OH-functionalized amorphous SiO₂ (4.1 groups/nm²), reaction O-H* + Si3H8 → O-SiH2(SiH3)* + SiH4 (first ligand exchange), cell area 1.45 nm² by transition-state theory on HSE06-D3(BJ)//r2SCAN+rVV10 with a ωB97M-V cluster correction (remark: r2SCAN+rVV10 missed its lab check on barriers; one patch of a glass that a learned potential made) -> log10 of the rate constant of crossing the barrier in s⁻¹ (from the adsorbed state, 300 °C) -4.8, log10 of the rate constant of crossing the barrier in s⁻¹ (from the adsorbed state, 400 °C) -2.3
Ge(111) with every top Ge atom bearing a single H, etch step (*Ge)3GeBr + HCl(g) → (*Ge)2GeBrCl + *GeH (HCl breaking the Ge-Ge back bond), 1.25 nm² supercell by r2SCAN+rVV10 (remark: this method missed its lab check on barriers) -> activation barrier (from the adsorbed state) 2.06 eV, transition-state energy (relative to the separated reactants) 1.84 eV, reverse barrier 1.28 eV
a-In–Ga–Zn–O with cation ratio In:Ga:Zn = 2:3:1, O atom (bonded to 1 In and 2 Ga; 2.87 Å from the defect) at an O vacancy holding two H (charge +2; as one H on metal and a hydroxyl; the missing O was bonded to 1 In, 2 Ga and 1 Zn; nearest metals Ga at 1.8 Å, Ga at 2.3 Å, In at 2.4 Å, Zn at 2.8 Å and Ga at 3.4 Å) by r2SCAN (remark: such values missed their lab check; a learned potential made the glass) -> quadrupole coupling C_Q of ¹⁷O 6.06 MHz, field-gradient asymmetry η 0.46
t-phase Hf₀.₅Zr₀.₅O₂ (P42/nmc) with 6.25% Na (cation-site basis) and 4.69% compensating O vacancies (O-site basis), 0 GPa, Hf₁₅Zr₁₅Na₂O₆₁ quasirandom supercell, single configuration by r2SCAN (remark: the same calculation in r2SCAN+rVV10 missed its lab check; the tetragonal cell is distorted, and is tetragonal only on average; linear only in small fields; the atoms moved further after the cell was relaxed, which leaves some stress) -> mean static permittivity (at fixed strain) 26.8, lowest principal static permittivity (at fixed strain) 23.7, middle principal static permittivity (at fixed strain) 27.5, highest principal static permittivity (at fixed strain) 29.2
bare monoclinic HfO2(-111), Co atom (bonded to 7 C, and to Hf of the surface) of intact adsorbed CoCp(CO)2, coverage 0.76 per nm² by r2SCAN+rVV10 -> shortest bond length Co-C 1.65 Å, longest bond length Co-C 2.11 Å, bond length Co-Hf (to the surface) 3.35 Å, height above the adsorbate-free surface's top heavy atom 1.9 Å
bare Ir(111) slab, Cl atom (bonded to Si, and to Ir of the surface) of intact adsorbed SiCl2, coverage 0.98 × 10¹⁴ cm⁻² by RPBE ΔSCF on r2SCAN+rVV10 geometries (remark: not checked against measurements; at best metastable, as a reacted form is lower) -> core-level Cl 2p3/2 binding-energy shift (relative to Cl bonded to Si in gaseous SiCl2, after adding the adsorbate-free surface's work function) -1.92 eV
OH⁻-induced rupture of the Ge–Ge bond in the model germanium cluster Ge(GeH₃)₂(OH)-GeH₃ in water with N(CH₃)₄⁺ present, 1 M pre-complexed etchant, +3 explicit H2O, direct reaction, no adduct formed by ωB97M-V/SMD//B3LYP-D4 (remark: this method missed its lab check; no saddle was found, so a constrained structure stands in for it) -> electronic energy of the first transition state relative to the separated reactants (Ge-O forms and Ge-Ge breaks) 2.4 kJ/mol
orthorhombic TiSi (titanium monosilicide) (Pnma), Nb diffusing interstitially, setting with b shortest and a longest by optB86b-vdW on r2SCAN geometries (remark: not checked against measurements; a lower path may be missing) -> migration barrier (within the (100) plane) 1.47 eV, migration barrier (in all three dimensions) 1.50 eV, solution energy at the highest saddle (against bulk Nb) 6.56 eV, migration barrier as a true interstitial, never resting on a host atom's site 0.80 eV